DFT results

| Compound | Space group | Theory | Volume [A^3/atom] |
|---|---|---|---|
| hexagonal BrNTi2 | P-6m2 | PBE | 13.8 |